Q: What does HSE06 + Boltzmann transport with a constant relaxation time give for CaNi2Zn3 (P6/mmm) (r2SCAN structure) (remark: the same calculation in r2SCAN missed its lab check on Hall coefficients for a constant mean free path; may not be converged; so anisotropic that a polycrystal's value can lie far from the mean)?
A: The ordinary weak-field Hall coefficient at 295 K (negative if electron-like) (field along a) is 0.871 ×10⁻¹⁰ m³/C, the ordinary weak-field Hall coefficient at 295 K (negative if electron-like) (field along c) is 2.75 ×10⁻¹⁰ m³/C and the ordinary weak-field Hall coefficient at 295 K (negative if electron-like) (averaged over directions) is 1.50 ×10⁻¹⁰ m³/C.

Q: What does r2SCAN+rVV10 give for wz-GaN with a cation-site Sc concentration of 8.33% ((0001) film, 0% epitaxial strain, one Ga$_{44}$Sc$_{4}$N$_{48}$ SQS supercell)?
A: The volume per cation site is 23.08 Å³, the c/a ratio is 1.619, the mean internal parameter u is 0.3784 and the mean in-plane stress (positive if tensile) is 0.0 GPa.